1. HF adsorbed on low-cristobalite SiO2(101) with a surface Si–H density of 4.9 nm⁻², non-dissociative adsorption, θ = 0.61 nm⁻²: r²SCAN+rVV10 (remark: not checked against measurements) electronic adsorption energy ΔE_ads, exothermic negative -0.34 eV
2. clean Ru(0001) surface, bis(ethylcyclopentadienyl)ruthenium adsorbed on a full inhibitor layer of 1-hexyne (bound by BuCCH → C6H9* + ½ H2; 6.3 per nm²), cell footprint 1.57 nm², gas pressure set to 10 Pa: transition-state theory on rev-vdW-DF2//r²SCAN+rVV10 (remark: not checked against measurements; with estimated vibrations) log10(equilibrium coverage) of the molecularly adsorbed species at 250 °C, as a fraction of sites and with reactions neglected -10.1
3. low-density non-crystalline InGaZnO4 (mass density 5.53 g/cm³), Ga atom (bonded to 4 O; 3.53 Å from the defect) at an O vacancy (charge 0; the missing O was bonded to 2 In and 1 Ga; nearest metals Ga at 1.8 Å, In at 1.8 Å, In at 2.7 Å, Ga at 2.9 Å and Zn at 3.3 Å): LAK on r²SCAN geometries (remark: such values missed their lab check; a learned potential made the glass) ⁷¹Ga quadrupolar coupling constant C_Q 22.1 MHz
4. amorphous HfSiO4 network, reaction Hf-O + NH3 → Hf-NH2 + H-O of one molecule with one Hf-O bond, at a typical 2.16 Å bond making Hf–O–Hf angles of 90° and 147°, target Hf bonded to 7 O, leaving O to 3 Hf: transition-state theory on r²SCAN+rVV10 (remark: not checked against measurements; a learned potential made the glass; other bonds change too; may be several orders of magnitude too high; the search is unsure in glasses with a metal; the attacked bond doesn't fully break; no tunnelling or back reaction) log10 of the number of reactions per bond per second at 25 °C when equilibrated with the gas at 1 bar -21.5
5. dissociation of adsorbed N2O into adsorbed N2 and O on Ir(111): optB88-vdW//rev-vdW-DF2 (remark: not checked against measurements) ΔEr (each adsorbed species calculated separately) -2.36 eV
6. H12Si108 model of a-Si:H with 10% H, reaction Si-Si + H2O → Si-OH + H-Si of one molecule with one Si-Si bond, at one 2.43 Å bond picked for a low transition state and for a low product, with the attacked Si bonded to 4 Si, and the leaving Si to 4 Si at angles of 62°, 91° and 119° to the bond: PBE0-D3(BJ) on r²SCAN+rVV10 geometries (remark: a learned potential made the glass; the highest of 2 saddles) theoretical HOMO–LUMO gap of the transition-state cell at Γ 1.40 eV
7. a-In-Zn-O (cation ratio In:Zn = 1:2), O atom (bonded to 3 Zn at 1.85 to 1.94 Å), quenched structure 2, no defects: HSE06 on r²SCAN geometries (remark: such values missed their lab check; a learned potential made the glass) C_Q(¹⁷O) 4.72 MHz
8. tetragonal polymorph of Hf0.5Zr0.5O2 (P42/nmc) with cerium replacing 12.5% of the host cations, epitaxially strained to the (001) plane of the polar phase at 0% biaxial strain, in its own lowest-energy orientation, single Hf14Zr14Ce4O64 SQS: DFT-PBEsol (remark: the same calculation in r2SCAN+rVV10 missed its lab check) mean static k value at fixed strain 72.8, static permittivity normal to the film at fixed strain, with its fourfold axis in the film's plane 97.7, ε_min^S (static, smallest principal value) 21.6, middle principal static relative permittivity at fixed strain 85.9, largest principal static εr at constant strain 110.9